Simulation summary

Crystal, Symmetry, System, Theory, Remark, Result
ordered GaTe0.5Se0.25S0.25, P3m1, (0001)-plane biaxial strain: -2.4%, PBE+D3(BJ), -, lowest optical phonon at the zone centre (negative if imaginary) 18.76 cm⁻¹
HfZrO4, C2/m, -, LAK, doubtful, hole mass (harmonic mean over directions) 5.307 m_e
RuCoNi2, R-3m, -, LAK, doubtful: it includes the strain energy of another functional's geometry, energy of formation 0.18 eV/atom
Ni3Cu3Sn2, Pm, -, PET-OMat-S (machine-learned potential), -, shear modulus (Hill average) 42.81 GPa; Young's modulus (Hill average) 116.5 GPa
ordered CdS0.5Se0.5, R3m, "-3% equibiaxial strain in (0001), other strain components zero", Stillinger-Weber (force field), -, "energy relative to the unstrained cell 21.86 meV/atom; mean in-plane stress, positive in tension -4.677 GPa"
Hf2ZrC3, I4/mmm, -, PBE, -, "density of states within about 0.2 eV of the Fermi level 0.138 states/eV per atom; Drude plasma energy (mean over directions) 3.095 eV; Drude plasma energy (in the basal plane) 3.079 eV; Drude plasma energy (along c) 3.127 eV; resistivity times mean free path, ρλ (mean over directions) 32.38 10⁻¹⁶ Ω m²; resistivity times mean free path, ρλ (in the basal plane) 32.96 10⁻¹⁶ Ω m²"
PdSe2O5, C2/c, +6.75% [001]/[010] shear strain, HSE06@PBE, -, calculated smallest direct gap 2.482 eV
Ti3Co2NiSi3, Amm2, "+3% uniaxial strain along [100], other dimensions held", PBEsol, -, mean distance to the nearest neighbour 2.407 Å; shortest distance from Ti to its first shell of neighbours 2.574 Å; longest distance from Ti to its first shell of neighbours 3.098 Å